DFT results

Task: estimate the r2SCAN-L result for IrAu3 (No. 221).
Answer: average Fermi velocity 3.827 10⁵ m/s

Task: estimate the rMS-RPBEl result for Y2IrRh (Fm-3m).
Answer: formation energy -0.77 eV per atom

Task: estimate the HSE06 result for FeTe5 (C2/m) (remark: doubtful).
Answer: theoretical band-gap energy 0.00 eV

Q: What does SG4 give for KTlI2 (R3m) (+4.5% uniaxial strain along [11-20])?
A: The cell volume per atom is 43.5 Å³ per atom.

Q: What does HSE06 give for La2CuGaSb (P4/mmm) (remark: doubtful: it includes the strain energy of another functional's geometry)?
A: The formation energy is -0.54 eV per atom.

Q: What does optB86b-vdW give for IrPt2Al3 (No. 65)?
A: The density of states within about 0.2 eV of the Fermi energy is 0.342 states/eV per atom.

Task: estimate the vdW-DF3-opt2 result for Ti4Zn (I4/mmm) (-1.2% biaxial strain in the (100) plane).
Answer: density of states within about 0.2 eV of the Fermi energy 1.317 states/eV per atom

Task: estimate the r2SCAN+D3(BJ) result for Si2Se2SO (No. 5) (remark: doubtful: it includes the strain energy of another functional's geometry).
Answer: mixing energy relative to Si2S3O and Si2Se3O in the C2 structure -0.805 meV per atom

Q: What does PET-OMat-S (machine-learned potential) give for K2ZnGeCl6 (No. 146)?
A: The elastic constant C44 is 3.66 GPa, the Poisson's ratio (Voigt–Reuss–Hill average) is 0.317, the v_L (polycrystal) is 2.448 km/s, the polycrystalline shear wave velocity is 1.268 km/s and the Debye characteristic temperature from elastic data is 129.8 K.

Task: estimate the r2SCAN result for SiSe2O6 (No. 14).
Answer: cell volume per atom 13.1 Å³ per atom

Q: What does r2SCAN give for In2Ga5P7 (I-4m2)?
A: The cell volume per atom is 21.7 Å³ per atom.

Q: What does PBEsol give for NbRuMo2 (F-43m)?
A: The intraband plasma frequency ω_p (isotropic average) is 5.234 eV, the ρ × λ (directional average) is 8.117 10⁻¹⁶ Ω m², the Poisson's ratio (Voigt–Reuss–Hill average) is 0.331, the v_L (polycrystal) is 6.207 km/s, the polycrystalline shear wave velocity is 3.120 km/s and the Debye characteristic temperature from elastic data is 419.2 K.

Task: estimate the MACE-MPA-0 (machine-learned potential) result for Au7Cu (No. 225).
Answer: v_L (polycrystal) 3.078 km/s, polycrystalline shear wave velocity 1.139 km/s and Debye characteristic temperature from elastic data 148.3 K

Task: estimate the HSE06 result for CsKPdGe2 (No. 187) (under biaxial strain of +2% in the (10-10) plane, other dimensions fixed).
Answer: minimum optical phonon frequency ω_min at the Γ point (imaginary modes negative) 18.34 cm-1

Task: estimate the HSE06 result for Zr4GeSi (I422) (-1.5% biaxial strain in the (100) plane).
Answer: theoretical band-gap energy 0.00 eV

Task: estimate the r2SCAN result for chalcopyrite magnesium silicon phosphide (-1.5% uniaxial strain parallel to [001]).
Answer: unit-cell parameter a 5.744 Å, lattice parameter c 10.03 Å, density ρ 2.294 g cm⁻³, average distance from each atom to its closest neighbor 2.321 Å, shortest P–X distance (X in the first shell) 2.247 Å and d_max from P to its first coordination shell 2.247 Å
Measurements on unstrained MgSiP2 (chalcopyrite, I-42d) find a = 5.72, c = 10.12 Å (298 K) and a density of 2.296 g/cm³ (X-ray).

Q: What does HSE06 give for Sr3Al2SnGe (No. 44)?
A: The incompressibility is 41 GPa.

Task: estimate the HSE06 result for Cd3Ir2Ag (No. 123).
Answer: cell volume per atom 17.2 Å³ per atom

Q: What does PBEsol give for MgYGaO4 (No. 74)?
A: The cell volume per atom is 12.0 Å³ per atom.

Task: estimate the PET-MAD-S 1.6 (machine-learned potential) result for Mg3Zn2Se2Te3 (No. 160) ((10-10) in-plane biaxial strain of +3%).
Answer: E_strain 12.06 meV per atom and average in-plane stress (σ_xx + σ_yy)/2 (tensile > 0) 2.176 GPa

Q: What does r2SCAN give for La3Y3InGa2Ge3 (No. 5) ((001) in-plane biaxial strain of -3%) (remark: without LO-TO splitting)?
A: The highest optical phonon frequency at Γ is 206 cm-1.

Q: What does r2SCAN give for BaAgS2 (No. 123)?
A: The unit-cell parameter a is 4.982 Å, the lattice parameter c is 4.216 Å, the density ρ is 4.908 g cm⁻³, the average distance from each atom to its closest neighbor is 2.684 Å and the average distance between S and its 2 nearest neighbours is 2.491 Å.

Task: estimate the r2SCAN result for Au3NbTe4 (No. 215) ((110) in-plane biaxial strain of -2%) (remark: without LO-TO splitting).
Answer: highest optical phonon frequency at Γ 228 cm-1

Task: estimate the BLYP result for Rh3CuIn4 (P4/mmm).
Answer: density of states within about 0.2 eV of the Fermi energy 0.409 states/eV per atom